Computed values

With ωB97M-V//ωB97X-D3(BJ), we obtain for gaseous FeCl(CO)4 (name: tetracarbonylchloroiron) a ground-state spin multiplicity (2S + 1) of 2.